B on Si's site next to Ga on Si's site in diamond cubic Si (space group Fd-3m) (charge 0, C3v symmetry) was studied in PBEsol at r2SCAN's lattice (remark: the structure may be metastable in r2SCAN; the ground state's spin is unsure; the structure changed as it relaxed), where its average B–Si bond length (3 bonds of the defect B, 64-site supercell, single k-point) equals 2.042 Å.